Simulation summary

- low-density non-crystalline InGaZnO₄ (mass density 5.24 g/cm³), O atom (bonded to 1 Ga and 2 Zn; 2.36 Å from the defect) at interstitial H (charge +1; as a hydroxyl; nearest metals Zn at 2.6 Å, In at 2.6 Å, In at 2.7 Å, Zn at 2.9 Å and Zn at 3.1 Å): r2SCAN meta-GGA (remark: such values missed their lab check; a learned potential made the glass) C_Q(¹⁷O) 4.90 MHz, asymmetry parameter of the nuclear quadrupole interaction 0.55